First-principles data

| Compound | System | Theory | Remark | E<sub>ads</sub> of the molecule (negative = bound) [eV] |
|---|---|---|---|---|
| w-CoO(0001) with a bridging OH density of 5.7 × 10¹⁴ cm⁻² (Co native oxide model) | bis(ethylcyclopentadienyl)ruthenium adsorbed on a full inhibitor layer of acetic acid (bound by AcOH + OH* → C2H3O2* + H2O; 5.7 per nm²), slab cell with a surface area of 1.40 nm² | HSE06-D3(BJ)//r2SCAN+rVV10 | not checked against measurements | -0.64 |